First-principles data

When a surface Ta atom (bonded to 10 Ta, and to 2 Cl and Mo of the adsorbate; 0.2 Å above the adsorbate-free surface's top heavy atom; one of 2 alike) beside reacted MoCl5 (split into Mo (on Ta) and 5 × Cl (on Ta)) on bare Ta(110) (coverage 0.81 per nm²) is calculated with r2SCAN ΔSCF on r2SCAN+rVV10 geometries (remark: its lab check passed, but had no case like this; other products may be lower), the Ta 4f7/2 core-level binding energy relative to EF (calibrated against one experimental peak) is 22.41 eV, the Ta 4f7/2 CLS relative to the substrate component is 0.84 eV, the Ta 4f7/2 initial-state shift vs. the substrate line is 0.92 eV and the final-state component of the Ta 4f7/2 CLS (referenced to the substrate line) is -0.08 eV.
We ran r2SCAN-D4/SMD//B3LYP-D4 on Si-Ge bond breaking by H2O, with assistance from NH3, in the water-solvated SiH(OH)2-GeH3 cluster model of SiGe (explicit solvation by 3 further H2O, 1 mol dm⁻³ etchant, by an associative mechanism) (remark: this method missed its lab check; the change with temperature is unreliable; ωB97M-V's barriers for Ge and SiGe are far above those from measured etch rates) and found that its log10 of the pseudo-first-order Eyring rate constant per bond in s⁻¹ at 80 °C and 1 mol/L etchant is 4.7.
We ran TASK on interstitial H near the interface of pseudomorphic Ge on Si(001) (Δz = 4.1 Å into Si from interface 1, 2 Si bonded in the +1 state, 1 Si in the -1 state) (remark: one site in one model; its depth differs with its charge; the same calculation in HSE06 missed its lab check) and found that its U_eff = E(q+1) + E(q−1) − 2E(q) at q = 0 is -0.17 eV.
We ran ωB97M-V/C-PCM//B3LYP-D4 on the aqueous cleavage of the Hf-N bond of Hf(NH2)3-NHHf(NH2)3 (a cluster model of a nitrogen-rich nitride of Hf) by HF with H3O⁺ (extra explicit H2O: 3, etchant: 1 mol/L, preassociated, pathway: metal binds incoming ligand first) (remark: this method missed its lab check; the change with temperature is unreliable; the metal has fewer neighbors than in many solids, so may react far more easily than its film; the metal may hold too few waters; ωB97M-V's barriers on metals are below measured ones; forms with a further bridge, which can be much lower, were left out) and found that its log10 of the Eyring rate constant per bond (s⁻¹) at 80 °C and 1 M preassociated etchant is 6.9.
We ran HSE06 ΔSCF on r2SCAN+rVV10 geometries on a C atom (in C4H10AlO; bonded to 3 H and Al) of the adsorbed product of the step O-H* + AlMe2(OiPr) → O-AlMe(OiPr)* + CH4 on amorphous Ta2O5 with 4.7 OH per nm² (coverage 0.79 per nm²) (remark: its lab check passed, but had no case like this; one small patch, and a learned potential made the glass; the surface is metastable, as it has a lower form; the product may have lower forms) and found that its C 1s BE (vs. E_vac of the adsorbate-free surface, one-point calibration to experiment) is 287.98 eV.
We ran DFT (r2SCAN) on Mg substituting for Ta in amorphous Ta75Si25 (unweighted average over sites) (remark: not checked against measurements; a learned potential made the glass; some hops end in hardly any well; sites were chosen for an easy hop of the host's atom) and found that its barrier to jump into a neighbouring Ta vacancy is 0.17 eV and its vacancy-hop activation energy relative to Ta self-diffusion (migration barrier difference minus binding energy) is -0.70 eV.
We ran transition-state theory on HSE06-D3(BJ)//r2SCAN+rVV10 on the reaction O-Fe(iPr-amd)* + HCOOH → O-Fe(O2CH)* + HiPr-amd (co-reactant's ligand exchange; following O-H* + Fe(iPr-amd)2 → O-Fe(iPr-amd)* + HiPr-amd; the grafted Fe is bonded to one O and one OH of the surface; iPr-amd = N,N'-diisopropylacetamidinato) on SiO2(101) surface (α-cristobalite) bearing 4.9 OH/nm² as single silanols (1.63 nm² supercell) (remark: r2SCAN+rVV10 missed its lab check on barriers; a lower path may exist; the products lie above the transition state) and found that its log10 of the surface reaction rate constant in s⁻¹, starting from the adsorbed state, at 100 °C is 11.2, its log10 of the surface reaction rate constant in s⁻¹, starting from the adsorbed state, at 200 °C is 11.6, its log10 of the surface reaction rate constant in s⁻¹, starting from the adsorbed state, at 300 °C is 11.8 and its log10 of the surface reaction rate constant in s⁻¹, starting from the adsorbed state, at 400 °C is 12.0.
We ran DFT (r2SCAN) on an aluminum-for-zirconium substitution (Al_{Zr}) in HfZrO4 (space group Pc, #7) (M_tot = 1 μ_B at q = 0, M_tot = 0 μ_B at q = -1) (remark: the same atoms are lower as another defect) and found that its generalised configuration coordinate offset ΔQ between the 0 and -1 charge states is 2.75 amu^½ Å and its max. atomic displacement, 0/-1 is 0.18 Å.
When Si3H8(ads) → SiH3SiH2SiH2(ads) + H(ads) on Si-terminated TaSi2(10-12), N(CH3)2-precovered at 3.9 nm⁻² (supercell area of 1.53 nm²) is calculated with rev-vdW-DF2 (remark: this method missed its lab check on clean surfaces' barriers; the surface itself rearranges; the layer rearranges into a higher form than its reference, and a lower one may exist; any barrier to entering the layer is left out), the apparent activation barrier, referenced to the gas-phase reactant is 0.00 eV.
We ran TASK on O vacancy with added Cl near the amorphous HfO2/amorphous Al2O3 interface (within non-crystalline Al2O3, 0.1 Å from interface no. 1) (remark: one site in one model; shallow levels aren't counted; the passivant doesn't stay bonded at the defect; includes a wider rearrangement of the stack; its depth differs with its charge) and found that its lowest-formation-energy charge state with the Fermi level at the valence band edge of amorphous HfO2 is 3 e and its charge state of lowest formation energy at the conduction band minimum of amorphous HfO2 is 1 e.
We ran ωB97X-D3(BJ) on the transition state of the gas-phase protolysis ZrCl4 + CH3SH → Zr(CH3S)Cl3 + HCl (singlet path) and found that its bond-breaking Zr···Cl distance is 2.79 Å, its MBO of the breaking Zr–Cl bond is 0.42, its bond-breaking H···S distance is 1.89 Å, its MBO of the breaking H–S bond is 0.24, its Zr-S distance (forming bond) is 2.49 Å and its Zr–S Mayer bond order (forming bond) is 0.89.
We ran PBEsol on HSE06 geometries on the oxygen–silicon complex (O_{As}–Si_{Ga}) in zinc-blende GaAs (charge -1, spin 1/2, about Cs symmetry, nucleus: Ga with 3 As at 2.53 to 2.69 Å and 1 Ga at 2.84 Å, with the most spin, mean of 2 alike) (remark: this charge is never the stable one; not a gapped ground state in this method) and found that its Voronoi spin population of the atom is 0.131 electrons.
When antimony diffusion by exchange with a vacancy in CoSi2 (space group Fm-3m, #225) (substitutional on the Si site, paired with a Si vacancy, chemical potentials limited by the elemental phases or spontaneous vacancy formation, competing compounds neglected) is calculated with optB86b-vdW on r2SCAN geometries (remark: the same calculation in r2SCAN missed its lab check; an upper bound; diffusion in real samples may be far faster), the Co-rich activation energy for diffusion via equilibrium vacancies is 2.78 eV and the Si-rich activation energy for diffusion via equilibrium vacancies is 3.45 eV.
When the magnesium–niobium complex (Mg_{Zr}–Nb_{Zr}) in baddeleyite (ZrO2) (charge -2, spin 1/2, about C1 symmetry, nucleus: Zr with 7 O at 2.06 to 2.28 Å, 3.44 Å from the atom with the most spin) is calculated with PBEsol on HSE06 geometries (remark: hardly checked against measurements for such a metal; the isotropic part is numerically unsure by about 3 MHz; the isotropic part lacks core polarization), the isotropic component of the ⁹¹Zr hyperfine tensor is -12.8 MHz.
We ran LAK with a full core hole on r2SCAN geometries on an O atom (neighbours Ga at 1.81 Å (which has 4 O), Ga at 1.93 Å (5 O), Zn at 1.97 Å (4 O); 2.85 Å from the defect) at an O vacancy (charge +2; the missing O was bonded to 2 Ga and 1 Zn; nearest metals Ga at 1.6 Å, Ga at 2.4 Å, Zn at 2.8 Å, Ga at 3.4 Å and Ga at 3.6 Å) in a-GaZnO (Ga:Zn = 5:1) (smeared by 1 eV, energy axis anchored to the peak position measured for ZnO) (remark: such values missed their lab check; a learned potential made the glass) and found that its O K-edge absorption threshold (taken at a cross-section of 0.25 Mb) is 532.45 eV, its O K-edge XAS centroid (528–548 eV) is 538.35 eV, its position of the 1st of 2 absorption peaks at the O K edge is 534.5 eV and its energy position of oxygen K-edge XANES peak 2 of 2 is 541.3 eV.
We ran optB88-vdW//rev-vdW-DF2 on Ru(C6H6)(chd) adsorbed on Ru(10-15) precovered with 5.9 NH per nm² (1.69 nm² cell, chd: 1,3-cyclohexadiene) (remark: the same calculation in rev-vdW-DF2 missed its lab check on clean surfaces; the layer rearranges into a higher form than its reference, and a lower one may exist; the search may have missed a lower arrangement of the layer) and found that its Ead (negative = bound) is -2.12 eV.